First-principles data

Crystal & Space group & Case & Method & Result \\
\hline
Fe$_5$Ir & #65 & (331) surface plane & r2SCAN meta-GGA & surface energy σ 2.68 J m-2 \\
Mg5TeSe4 & I-4m2 & - & HSE06 hybrid DFT & calculated band gap E$_g$ 2.78 eV \\